monoclinic hafnium dioxide in P21/c, #14, N_i–H_i center, net spin 0 μB at charge +2 and 1 μB at charge +1, in a metastable form at charge +2 by DD-r2SCAN (remark: a lower electronic state was found; one charge is never the lowest (negative U); one vibration describes it poorly; from an extrapolated curve; such values missed their lab check) → Huang–Rhys factor on the q = +1 potential energy surface, starting from the q = +2 structure 150